DFT results

AgCoCu [P3m1, trigonal], (11-20) surface plane, film 6.6 angstroms in thickness | GGA-PBEsol (remark: not the ground state) | magnetization M 0.58 Bohr magnetons per atom
InSbSe3, two-dimensional crystal | HSE06 hybrid DFT | EA 5.05 eV